We ran HSE06+D3(BJ) on BS [P-3m1] and found that its calculated smallest direct gap is 4.333 eV and its median energy of the optical transitions is 8.392 eV.
When cubic NaBaSrO6At [F-43m, cubic] is calculated with PET-MAD-S 1.6 (machine-learned potential), the volume is 15 Å³ per atom.
We ran DFT-HSE06 on orthorhombic BaCoO2 [Cmme, orthorhombic] (ε_biax = +0.75% in the (010) plane) and found that its largest spin moment on one atom is 2.611 μB.
We ran DFT-PBEsol on cubic Tm3PbB [Pm-3m, cubic] and found that its net moment is 1.0 μB per atom.
When cinnabar-type HgSe is calculated with HSE06+D3(BJ), the calculated band gap is 1.5 eV. In experiments on HgSe (F-43m), the band gap is 0.0 eV (zero-gap material).
When Fe4STe3 [P4mm] is calculated with MGGAC, the calculated band gap is 0.0 eV.
When tetragonal Tl2MgBr2Cl2 [I4/mmm, tetragonal] is calculated with DFT-PBEsol, the volume is 28 Å³ per atom.
When orthorhombic Cu2CoSnS4 [Fmm2, orthorhombic] (uniaxial strain ε = -3% along [010]) is calculated with DFT (LDA), the largest spin moment on one atom is 1.622 μB.
When tetragonal U2Pd2Sn [P4/mbm, tetragonal] is calculated with DFT-PBEsol, the energy of formation is -0.1 eV per atom.
We ran DFT-PBEsol on HfPd [P4/nmm] (-3% biaxial strain in the (110) plane) and found that its volume is 17 Å³ per atom.
We ran DFT-r2SCAN on tetragonal InAl4N2P3 [I-4m2, tetragonal] and found that its reflectance at 589 nm is 24.64 %, its refractive index at 589 nm is 2.958, its extinction coefficient at 589 nm is 0.185, its refractive index at 193 nm is 2.168 and its extinction coefficient at 193 nm is 2.413.
We ran r²SCAN+D3(BJ) on monoclinic C6H14O5 [C2, monoclinic] (at 3 GPa) (remark: doubtful) and found that its hole mass (harmonic mean over directions) is 1.965 m_e.